- CsLiBrCl (P4/nmm, no. 129): PBE atomic volume 32.3 Å3/atom
- Zr3TeS2 (R32, no. 155): PBE atomic volume 20.2 Å3/atom